Calculated properties

Formula  Case  Functional  Remark  Result
a 5-layer stack of WSe2 in AbA CaC BcB CaC AcA stacking  sites lettered from the bottom, anions in capitals  optB86b-vdW  not checked against measurements; sensitive to the choice of valence shells  interlayer binding energy E<sub>b</sub> per interface 24.98 meV Å⁻²
stack of 5 InSe tetralayers in AbbA BccB CaaC AbbA BccB order, bottom to top  bottom-up stacking notation, uppercase anions  rev-vdW-DF2  not checked against measurements; sensitive to the choice of valence shells  interlayer binding energy E<sub>b</sub> per interface 15.87 meV Å⁻²
a 5-layer stack of MoS2 in AbA BcB CbC AcA CaC stacking  sites lettered from the bottom, anions in capitals  optB86b-vdW  not checked against measurements; this method probably binds layers somewhat too strongly  interlayer binding energy E<sub>b</sub> per interface 25.29 meV Å⁻²
α-In<sub>2</sub>Se<sub>3</sub>-prototype In<sub>2</sub>S<sub>3</sub> bilayer (top layer fourfold side down, bottom layer fourfold side up) sliding from AcBbA BcCaB to AcBbA CaAbC  biaxial strain of -2%, stacking sequence read from the bottom up, capital letters denote anions  rev-vdW-DF2  not checked against measurements; a layer's own planes slip at some shifts, so it may keep its form only by symmetry; this method probably binds layers somewhat too strongly  interlayer E<sub>bind</sub> 15.79 meV Å⁻²